{"formula": "lithium gallium selenide", "sg": "No. 129", "case": "Pccm-type order, 0% pairs of dissimilar atoms", "xc": "RPA@r2SCAN", "ΔE relative to the Ibam configuration [meV/atom]": 403.3}